DFT results

Q: What does HISS give for a defect pair of a C-on-Si substitution and a B-on-Si substitution (CSi–BSi) in β-trisilicon tetranitride (overall spin moment 2 μB when the defect charge is +1, 1 μB when it is 0, metastable arrangement when it is 0)?
A: The mass-weighted displacement ΔQ between charge states +1 and 0 is 1.45 amu^½ Å and the maximum atomic displacement between charge states +1 and 0 is 0.19 angstrom.

Q: What does r²SCAN+rVV10 give for the band of the Mo-O stretch of O bonded to Ga and Mo (mixed with the Ga-O stretch of O bonded to Ga and Mo; one mode per cell) at the reacting site after the step O-H* + MoO2Cl2 → O-MoO2Cl* + HCl on GaAs(110), with one OH on each top Ga and one H on each top As (1.4 nm² cell) (remark: the product may have lower forms)?
A: The bond length averaged over the stretching bonds is 1.798 angstrom, the interatomic force constant along the bond axis, from the Cartesian Hessian is 29.9 eV/Å² and the assigned motion's contribution to the vibrational band is 63 %.